DFT results

compound, functional, remark, rate per path of hopping in the easiest direction (25 °C) [s⁻¹], rate per path of hopping in the easiest direction (100 °C) [s⁻¹], rate per path of hopping in the easiest direction (250 °C) [s⁻¹], rate per path of hopping in the easiest direction (400 °C) [s⁻¹]
a single W adatom on Ru(0001), transition-state theory on PBEsol with r2SCAN+rVV10's prefactor, the same calculation in r2SCAN+rVV10 missed its lab check on barriers, 36, 5400, 1.6e+06, 3.9e+07